Compound & System & Functional & Remark & ΔE_TS relative to the clean surface (gas-phase reference for both) [eV] \\
\hline
reaction CH3OH* → CH3* + OH* on Ru(10-15) precovered with 2.4 Me-amd per nm² & 1.69 nm² cell, Me-amd: N,N'-dimethylacetamidinate & optB88-vdW//rev-vdW-DF2 & the same calculation in rev-vdW-DF2 missed its lab check on clean surfaces' barriers; the clean surface was searched harder than the layer; the clean surface's cell may differ in width & 0.50 \\
reaction MoO2(acac)2* → MoO2(acac)* + acac* on Mo(110) precovered with 1.1 acac per nm² & 1.75 nm² cell, acac: acetylacetonate & optB88-vdW//rev-vdW-DF2 & the same calculation in rev-vdW-DF2 missed its lab check on clean surfaces' barriers; the barrier may be far too high, as the path may not begin at the reactant's lowest pose; the search may have missed a lower arrangement of the layer; the clean surface's value is doubtful & 0.21 \\